NdOs<sub>2</sub> Laves phase | r2SCAN | bulk modulus: 205 GPa
La3ZnO in Imma | r2SCAN+rVV10 | bulk modulus: 68 GPa
Sm<sub>3</sub>Co<sub>2</sub>Ge<sub>3</sub> in Cmcm | r2SCAN | bulk modulus: 89 GPa
Yb<sub>2</sub>Pd<sub>2</sub>Cd in P4/mbm | r2SCAN | bulk modulus: 73 GPa